Computed values

At the r²SCAN+U level, MgVF5 (P21/c) shows a total magnetic moment per atom of 0.29 μ_B/atom.

According to DFT (r2SCAN), rhombohedral Ni$_{2}$PdPtTe$_{6}$ (R3) has a total magnetic moment per atom of 0.00 μ_B/atom.